First-principles data

Mn6N (space group P-31m) | SevenNet-l3i5 (machine-learned potential) (remark: without LO-TO splitting) | highest zone-center phonon frequency 754 cm⁻¹
Sc2InAl3N6 (space group P-3m1), +1.6% biaxial strain parallel to (0001) | DFT (r2SCAN) (remark: without LO-TO splitting) | highest zone-center phonon frequency 736 cm⁻¹